r2SCAN ΔSCF on r2SCAN+rVV10 geometries predicts that a Mg atom (bonded to 4 C, and to 4 Cu of the surface) of intact adsorbed MgCp2 on bare Cu(111) (coverage 1.14 per nm²) (remark: not checked against measurements; partly dissociated, with a bond stretched by over 18%; at best metastable, as a reacted form is lower) has a core-level Mg 2p3/2 binding-energy shift (relative to Mg bonded to 10 C in gaseous MgCp2, after adding the adsorbate-free surface's work function) of -1.79 eV, an initial-state part of the Mg 2p3/2 shift (relative to Mg bonded to 10 C in gaseous MgCp2, after adding the adsorbate-free surface's work function) of 1.01 eV and a final-state (screening) part of the Mg 2p3/2 shift (relative to Mg bonded to 10 C in gaseous MgCp2, after adding the adsorbate-free surface's work function) of -2.80 eV.